When Bi2ZrTiO7 (space group #1) is calculated with r2SCANh, the computed energy band gap is 4.0 eV.

We ran hybrid DFT (HSE06) on CsScIBr3 (space group #14) and found that its computed energy band gap is 4.2 eV.